According to r2SCAN, a random alloy of CaAu1.5Zn0.5 (Imma) has a formation energy of -0.7 eV per atom.
At the r2SCAN level, a random solid solution of SrHf0.5Ru0.5O3 (I4/mcm) (remark: The cell didn't keep the structure that is given, since the atoms of one kind of site moved 0.26 Å together, so its values are those of a distorted form) shows a formation energy of -2.8 eV per atom.
At the r2SCAN level, eta-Ta2N3 (Pnma) shows a formation energy of -1.2 eV per atom.
At the r2SCAN level, tetragonal Sc2HfAlC (P4/mmm) shows a formation energy of -0.7 eV per atom.